{"formula": "OH-terminated amorphous Al2O3 (7.2 OH nm⁻²)", "case": "reaction O-H* + MoOF4 → O-MoOF3* + HF at a full inhibitor layer of (dimethylamino)trimethylsilane (bound by SiMe3(NMe2) + H* → SiC3H9* + C2H7N; 2.7 per nm²), supercell area of 1.11 nm²", "xc": "optB88-vdW//r2SCAN+rVV10", "remark": "not checked against measurements; one patch of a glass that a learned potential made; the slab has a lower form", "ΔE‡ relative to the separated reactants [eV]": 0.17, "activation energy from the adsorbed state [eV]": 0.90, "shift of the transition-state energy by the inhibitor, inhibited less uninhibited surface, each at its best site [eV]": 1.38, "reaction energy to the adsorbed products, relative to the separated reactants [eV]": -0.36, "overall energy change of reaction from isolated reactants to isolated products [eV]": 0.01}
{"formula": "clean molybdenum (110) surface", "case": "reaction SiH2(NEt2)2 → C8H21N2Si* + H* (by C-H scission; SiH2(NEt2)2 = bis(diethylamino)silane) at a full inhibitor layer of (dimethylamino)trimethylsilane (bound by SiMe3(NMe2) → SiC5H14N* + ½ H2; 2.0 per nm²), supercell area of 1.54 nm²", "xc": "optB88-vdW//r2SCAN+rVV10", "remark": "not checked against measurements; the inhibitors move aside, over an unknown barrier", "ΔE‡ relative to the separated reactants [eV]": 0.34, "activation energy from the adsorbed state [eV]": 1.13, "shift of the transition-state energy by the inhibitor, inhibited less uninhibited surface, each at its best site [eV]": 2.77, "reaction energy to the adsorbed products, relative to the separated reactants [eV]": -0.69}
{"formula": "OH-terminated amorphous SiO2 (4.1 OH nm⁻²)", "case": "reaction [C4H12NSi]* + Mo(CO)6 → [C4H12NSi]Mo(CO)5* + CO at a full inhibitor layer of bis(dimethylamino)dimethylsilane (bound by SiMe2(NMe2)2 + H* → SiC4H12N* + C2H7N; 2.1 per nm²), less one molecule per cell,, supercell area of 1.45 nm²", "xc": "r2SCAN+rVV10", "remark": "not checked against measurements; an unconfirmed saddle; one patch of a glass that a learned potential made; the reference layer relaxed to a lower form; the slab has a lower form", "ΔE‡ relative to the separated reactants [eV]": 1.15, "activation energy from the adsorbed state [eV]": 1.74}
{"formula": "clean TiN(100) surface", "case": "reaction SiH2I2 → SiH2I* + I* at a full inhibitor layer of aniline (bound by aniline → C6H6N* + ½ H2; 4.5 per nm²), supercell area of 1.78 nm²", "xc": "rev-vdW-DF2//r2SCAN+rVV10", "remark": "not checked against measurements; the top may be a constrained point on the way into the layer", "ΔE‡ relative to the separated reactants [eV]": 0.91}
{"formula": "OH-covered wurtzite CoO(0001) (5.7 bridging OH/nm²) as a model for the native oxide on Co", "case": "reaction [C5H7O2]* + Ru(EtCp)2 → EtCp* + [C5H7O2]Ru(EtCp)* (Ru(EtCp)2 = bis(ethylcyclopentadienyl)ruthenium) at a full inhibitor layer of acetylacetone (enol) (bound by Hacac + OH* → C5H7O2* + H2O; 2.8 per nm²), supercell area of 1.40 nm²", "xc": "rev-vdW-DF2//r2SCAN+rVV10", "remark": "not checked against measurements; a structure isn't fully relaxed; from a constrained structure, not a true saddle; this method nearly closes the oxide's gap", "ΔE‡ relative to the separated reactants [eV]": 5.28, "activation energy from the adsorbed state [eV]": 5.97}
{"formula": "hydrogenated amorphous silicon carbonitride (SiCN:H) with 21% H (modelled as Si46N32C26H28)", "case": "reaction Si-C + H2O → Si-OH + H-C of one molecule with one Si-C bond, at one 1.92 Å bond picked for a low transition state, with the attacked Si bonded to 1 H, 1 N and 2 C, and the leaving C to 1 H and 3 Si at angles of 97°, 112° and 133° to the bond", "xc": "PBE0-D3(BJ) on r2SCAN+rVV10 geometries", "remark": "barely checked against measurements; the glass is a bond-switching model; other bonds change too; this glass's gap and easiest reactions may be those of defects; probably about 0.2 eV too low, to judge by coupled cluster on molecules", "ΔE‡ (relative to the separated gas molecule and glass) [eV]": 0.06, "transition-state energy above the molecule's lowest state beside the bond [eV]": 0.58}
{"formula": "W(110) + (2×1)-O(3-fold hollow) at θ = 1/2", "case": "reaction MoF6 → MoF5* + F*, supercell area of 1.13 nm²", "xc": "optB88-vdW//r2SCAN+rVV10", "remark": "r2SCAN+rVV10 missed its lab check on barriers", "ΔE‡ relative to the separated reactants [eV]": -1.23}
{"formula": "bare Pt(111)", "case": "reaction MoCp2H2 → MoH(C5H5)2* + H* (MoCp2H2 = bis(cyclopentadienyl)dihydridomolybdenum), 1.07 nm² cell", "xc": "rev-vdW-DF2//r2SCAN+rVV10", "remark": "r2SCAN+rVV10 missed its lab check on barriers; its electronic state is in doubt", "ΔE‡ relative to the separated reactants [eV]": -1.88}
{"formula": "clean copper (111) surface", "case": "reaction Ru(tmm)(CO)3 → Ru(tmm)(CO)2* + CO* (Ru(tmm)(CO)3 = tricarbonyl(trimethylenemethane)ruthenium) at a full inhibitor layer of diethyl sulfide (bound by Et2S → C4H9S* + ½ H2; 2.7 per nm²), supercell area of 1.48 nm²", "xc": "r2SCAN+rVV10", "remark": "not checked against measurements; the inhibitors move aside, over an unknown barrier; the top may be a constrained point on the way into the layer", "ΔE‡ relative to the separated reactants [eV]": 0.47, "activation energy from the adsorbed state [eV]": 0.87, "shift of the transition-state energy by the inhibitor, inhibited less uninhibited surface, each at its best site [eV]": 1.23}
{"formula": "a-Si3N4 slab terminated by NH2 (4.3 nm⁻²) and NH (4.3 nm⁻²)", "case": "reaction N-H* + Mo(MeCp)(CO)2(NO) → N-Mo(CO)2(NO)* + MeCpH (Mo(MeCp)(CO)2(NO) = dicarbonyl(methylcyclopentadienyl)(nitrosyl)molybdenum) at a full inhibitor layer of acetylacetone (enol) (bound by Hacac + NH2* → C5H7O2* + NH3; 3.4 per nm²), supercell area of 1.16 nm²", "xc": "rev-vdW-DF2//r2SCAN+rVV10", "remark": "not checked against measurements; from a constrained structure, not a true saddle; its edge-sharing tetrahedra may be unusually reactive; one patch of a glass that a learned potential made; the slab has a lower form", "ΔE‡ relative to the separated reactants [eV]": 5.33, "activation energy from the adsorbed state [eV]": 5.88, "shift of the transition-state energy by the inhibitor, inhibited less uninhibited surface, each at its best site [eV]": 4.60}
{"formula": "methyl-terminated OSG (SiCOH) with Me/Si = 1.0 (Si22C22O33H66 cell)", "case": "reaction Si-CH3 + H2 → Si-H + CH4 of one molecule with one Si-CH3 bond, scission of a representative 1.85 Å bond, with 3 O and 1 C around the attacked silicon and 3 H and 1 Si around the leaving carbon, whose other bonds lie 110°, 111° and 112° from it", "xc": "PBE0-D3(BJ) on r2SCAN+rVV10 geometries", "remark": "barely checked against measurements; the glass is a bond-switching model; other bonds change too; probably about 0.2 eV too low, to judge by coupled cluster on molecules", "ΔE‡ (relative to the separated gas molecule and glass) [eV]": 3.05, "transition-state energy above the molecule's lowest state beside the bond [eV]": 3.06}
{"formula": "hydroxylated monoclinic ZrO2(-111), with 4.5 bridging OH per nm²", "case": "reaction MoCl5 → MoCl4* + Cl* at a full inhibitor layer of butylphosphonic acid (bound by BuPO3H2 + OH* → PC4H10O3* + H2O; 4.5 per nm²), less one molecule per cell,, 1.33 nm² cell", "xc": "rev-vdW-DF2//r2SCAN+rVV10", "remark": "not checked against measurements; an unconfirmed saddle; the reference layer relaxed to a lower form", "ΔE‡ relative to the separated reactants [eV]": 1.10, "activation energy from the adsorbed state [eV]": 1.73, "shift of the transition-state energy by the inhibitor, inhibited less uninhibited surface, each at its best site [eV]": 3.58}